DFT results

amorphous In2O3, O atom (bonded to 4 In; 3.26 Å from the defect) at an O vacancy (charge +2; the missing O was bonded to 3 In; nearest metals In at 2.1 Å, In at 2.2 Å, In at 2.5 Å, In at 3.4 Å and In at 3.8 Å) by HSE06 on r2SCAN geometries (remark: such values missed their lab check; a learned potential made the glass) => nuclear quadrupole coupling constant C_Q of ¹⁷O -2.54 MHz
non-crystalline In–Ga–Zn oxide with [In]:[Ga]:[Zn] = 3:2:1, O atom (bonded to 3 In; 3.80 Å from the defect) at interstitial H (charge -1; as H on metal; nearest metals In at 1.8 Å, Ga at 2.4 Å, Ga at 2.9 Å, In at 2.9 Å and Zn at 3.0 Å) by r2SCAN (remark: such values missed their lab check; a learned potential made the glass; usually not the lowest form at this charge) => nuclear quadrupole coupling constant C_Q of ¹⁷O 5.69 MHz, electric-field-gradient (EFG) asymmetry η 0.45
amorphous InGaO_x (In/Ga = 2/1), O atom (bonded to 3 In and 1 Ga; 2.80 Å from the defect) at an O vacancy (charge 0; the missing O was bonded to 2 In and 1 Ga; nearest metals Ga at 1.7 Å, In at 1.9 Å, In at 2.4 Å, In at 3.0 Å and Ga at 3.1 Å) by LAK on r2SCAN geometries (remark: such values missed their lab check; a learned potential made the glass) => nuclear quadrupole coupling constant C_Q of ¹⁷O 3.02 MHz
amorphous InZnO_x (In/Zn = 2/1), O atom (bonded to 4 In; 3.68 Å from the defect) at an O vacancy (charge 0; the missing O was bonded to 3 In; nearest metals In at 1.6 Å, In at 2.0 Å, In at 2.4 Å, Zn at 3.1 Å and In at 3.5 Å) by r2SCAN (remark: such values missed their lab check; a learned potential made the glass) => nuclear quadrupole coupling constant C_Q of ¹⁷O -1.38 MHz, electric-field-gradient (EFG) asymmetry η 0.62
amorphous InGaO_x (In/Ga = 1/2), O atom (bonded to 3 In and 1 Ga; 3.08 Å from the defect) at interstitial H (charge -1; as H on metal; nearest metals In at 1.8 Å, Ga at 2.3 Å, Ga at 2.5 Å, In at 3.0 Å and In at 3.1 Å) by r2SCAN (remark: such values missed their lab check; a learned potential made the glass; usually not the lowest form at this charge) => nuclear quadrupole coupling constant C_Q of ¹⁷O 1.26 MHz, electric-field-gradient (EFG) asymmetry η 0.57
amorphous InZnO_x (In/Zn = 1/3), O atom (bonded to 1 In and 3 Zn; 3.55 Å from the defect) at an O vacancy with one H 2.5 Å away (charge -1; as H on metal; the missing O was bonded to 1 In and 3 Zn; the metals nearest to the vacant site are Zn at 1.5 Å, Zn at 1.7 Å, In at 2.1 Å, Zn at 2.1 Å and Zn at 3.1 Å) by LAK on r2SCAN geometries (remark: such values missed their lab check; a learned potential made the glass; it may ionize in a larger cell; metals trap two of the electrons, and in HSE06 such forms are almost never as stable as charge +1) => nuclear quadrupole coupling constant C_Q of ¹⁷O 3.32 MHz
non-crystalline In–Ga–Zn oxide with [In]:[Ga]:[Zn] = 3:1:1, O atom (bonded to 2 In and 1 Ga; 3.80 Å from the defect) at an O vacancy with one H 3.9 Å away (charge -1; as H on metal; the missing O was bonded to 2 In and 1 Zn; the metals nearest to the vacant site are Ga at 1.1 Å, Zn at 1.8 Å, Zn at 2.0 Å, In at 3.3 Å and Zn at 3.4 Å) by r2SCAN (remark: such values missed their lab check; a learned potential made the glass; it may ionize in a larger cell; metals trap two of the electrons, and in HSE06 such forms are almost never as stable as charge +1) => nuclear quadrupole coupling constant C_Q of ¹⁷O 2.92 MHz, electric-field-gradient (EFG) asymmetry η 0.60
amorphous Ga₂O₃, O atom (bonded to 3 Ga; 2.69 Å from the defect) at an O vacancy (charge 0; the missing O was bonded to 3 Ga; nearest metals Ga at 1.5 Å, Ga at 1.6 Å, Ga at 2.1 Å, Ga at 3.2 Å and Ga at 3.4 Å) by HSE06 on r2SCAN geometries (remark: such values missed their lab check; a learned potential made the glass) => nuclear quadrupole coupling constant C_Q of ¹⁷O 4.71 MHz